DFT results

When nitrogen diffusion along the (10-12)[1-210] symmetric tilt grain boundary in hexagonal close-packed ruthenium is calculated with DFT (r2SCAN) (remark: this method missed its lab check), the E_seg relative to the most stable bulk Ru site (negative = bound) is -1.07 eV.